{"compound": "Hg3BeSe4", "space_group": "I-42m", "method": "r2SCAN+rVV10", "effective hole mass m_h* along the direction of smallest mass [m_0]": 0.55, "highest hole effective mass in any crystal direction [m_0]": 0.59, "depth of the highest opposite-spin valence state below the valence band maximum [eV]": 0.00, "VB1–VB2 splitting at the VBM [eV]": 0.00}
{"compound": "MgCdO2", "space_group": "P3m1", "method": "r²SCAN", "effective hole mass m_h* along the direction of smallest mass [m_0]": 1.71, "highest hole effective mass in any crystal direction [m_0]": 20.98, "depth of the highest opposite-spin valence state below the valence band maximum [eV]": 0.00, "VB1–VB2 splitting at the VBM [eV]": 0.00}